DFT results

Compound, System, Theory, Remark, Result
(0001) face of beta-Si3N4 carrying 6.0 OH and 6.0 NH groups per square nanometer, "etch step (*N)Si(OH)3 + H2O(g) → *NH + Si(OH)4(g) (H2O breaking the last Si-N back bond; once the site has reacted with 2 H2O), 1.50 nm² cell", HSE06-D3(BJ)//r2SCAN+rVV10, "one edge is a state of the slab's back; the reference surface relaxed to a lower form; the surface is metastable, as it has a lower form", calculated initial thin-slab band gap including surface states 5.03 eV; E_HOMO − E_vac of the slab before reaction -7.11 eV; slab LUMO energy vs. vacuum before the reaction step -2.09 eV; calculated energy gap E_g of the thin slab with its surface states at the transition state 5.03 eV; calculated thin-slab band gap including surface states after the reaction step and removal of any gaseous product 5.02 eV; vacuum-referenced energy of the slab's highest occupied state after reaction and desorption of any volatile product -7.07 eV
amorphous SiO2 with a surface F coverage of 4.1 nm⁻², "etch step (*O)3SiF + FNO(g) → (*O)2SiF2 + *ONO (FNO breaking the Si-O back bond), at the Si that starts bonded to F at 1.56, O at 1.61, O at 1.62 and O at 1.64 Å, whose 1.64 Å bond breaks, 1.45 nm² cell", HSE06-D3(BJ)//r2SCAN+rVV10, "one edge is a state of the slab's back; one patch of a glass that a learned potential made; one site of one small amorphous model; the surface is metastable, as it has a lower form", calculated initial thin-slab band gap including surface states 7.63 eV; E_HOMO − E_vac of the slab before reaction -9.82 eV; slab LUMO energy vs. vacuum before the reaction step -2.19 eV; calculated energy gap E_g of the thin slab with its surface states at the transition state 3.88 eV; calculated thin-slab band gap including surface states with the products adsorbed 4.98 eV